Simulation summary

HSE06 on r²SCAN geometries run on a-InGaZnO4 (low density, 5.24 g/cc), O atom (bonded to 1 Ga and 2 Zn at 1.84 to 1.92 Å), undefected host, quenched structure no. 4 (remark: such values missed their lab check; a learned potential made the glass) finished: nuclear quadrupole coupling constant C_Q of ¹⁷O = 5.51 MHz
HSE06 on r²SCAN geometries run on amorphous In-Ga-Zn-O (In:Ga:Zn = 5:1:6), O atom (bonded to 2 In and 2 Zn; 3.51 Å from the defect) at an O vacancy (charge +2; the missing O was bonded to 1 In and 3 Zn; nearest metals Zn at 2.0 Å, In at 2.3 Å, Zn at 2.4 Å, Zn at 2.5 Å and In at 3.6 Å) (remark: such values missed their lab check; a learned potential made the glass) finished: nuclear quadrupole coupling constant C_Q of ¹⁷O = 2.04 MHz